Calculated properties

HfZrTi4N6 in P3m1, neutral Hf-on-Ti antisite (site 1 of 4), 48-atom cell, from the pure elements by hybrid DFT (HSE06) (remark: doubtful: it includes the strain energy of another functional's geometry) -> formation enthalpy 0.04 eV
Ba2AgCu in R3m, (11-20) surface, 9.2 Å film by hybrid DFT (HSE06) -> E_vac − E_F 2.50 eV